Calculated properties

Calculations on monoclinic AsCoO4 (No. 12) with DFT (r2SCAN) (remark: doubtful: it includes the strain energy of another functional's geometry) yield a relative energy E_rel (reference: P2/m structure) of -0.59 meV per atom. With hybrid DFT (HSE06), we obtain for trigonal SSnTe (No. 156) (remark: doubtful: it includes the strain energy of another functional's geometry) a relative energy E_rel (reference: P2/m structure) of 50.91 meV per atom. Calculations on orthorhombic SbTa5 (No. 65) with SevenNet-l3i5 (machine-learned potential) yield a relative energy E_rel (reference: P2/m structure) of 0.00 meV per atom. Calculations on L12 Fe3Pt (No. 221) with PET-OMat-S (machine-learned potential) yield a relative energy E_rel (reference: P2/m structure) of -18.89 meV per atom. Calculations on hexagonal Fe3Mn (No. 187) with MEAM (force field) yield a relative energy E_rel (reference: P2/m structure) of 19.83 meV per atom.